Calculated properties

Calculations on Y2PdPt3Ga4 (space group P-4m2) with r2SCAN (remark: metallic, and in good metals electrons carry most of the heat) yield a K/G of 5.64, a longitudinal sound velocity of 4.01 km/s, a speed of sound (transverse waves) of 1.52 km/s, a mean sound speed of 1.72 km/s, a Debye temperature of 195 K and an amorphous limit of the lattice thermal conductivity of 0.56 W m-1 K-1.
Calculations on LiCa₂PuO₆ (space group P2₁/c) with r2SCAN+U yield a d_NN(Pu–O) of 1.98 Å, a d_NN(Li–O) of 2.14 Å and a d_NN(Ca–O) of 2.33 Å.
Calculations on YNi₅Ge₂ (space group Immm) with r2SCAN yield a Fermi-level DOS projected onto Y 4d orbitals (per eV per Y atom) of 0.34, a Fermi-level DOS projected onto Ni 3d orbitals (per eV per Ni atom) of 0.67, a Fermi-level DOS projected onto Ge 4s orbitals (per eV per Ge atom) of 0.018 and a Fermi-level DOS projected onto Ge 4p orbitals (per eV per Ge atom) of 0.33.
Calculations on C₁₃H₁₅NO₄Zn (space group P1̄) with r2SCAN+rVV10 shifted to the HSE06 gap yield a n(589 nm) at 29° from the a axis of 1.60, a refractive index at 589 nm at 27° to the c axis of 1.94 and a refractive index at 589 nm for light polarized at 34° to b of 2.03.
Calculations on C₇H₁₂Ag₃N₃O₆S (space group P1̄) with r2SCAN+rVV10 shifted to the HSE06 gap yield a direct absorption edge (α = 1 μm⁻¹) of 4.00 eV, a calculated absorption edge offset above E_g of 0.17 eV, a direct absorption edge (α = 10 μm⁻¹) of 4.31 eV, a 589 nm absorption coefficient due to k-conserving transitions of 0.00 per μm and an ideal solar cell efficiency for a 0.5 μm thick absorber with direct absorption only of 0.0 %.
With r2SCAN+rVV10, we obtain for Gd-155 Moessbauer spectrometry of GdCrI₆ (space group C2) a Gd Mössbauer isomer shift with respect to a source in SmPd₃ of 0.51 mm/s, a gadolinium nuclear quadrupole coupling e²Qq of 1.31 mm/s, a V_zz(Gd) of 2.98 ×10²¹ V/m² and an EFG asymmetry parameter η at the Gd site of 0.40.
Calculations on BaAg₆Se₄ (space group P6̄m2) with r2SCAN yield a color coordinate L* of 64, a CIELAB a* of -1, a CIE 1976 b* coordinate of -1 and a chroma (C*_ab) of 2.
With r2SCAN, we obtain for CaInNbO₅ (space group C2/c) a m_e* along b of 0.51 m₀, a m_e* (⊥ bc) of 0.53 m₀ and a m_e* along c of 1.1 m₀.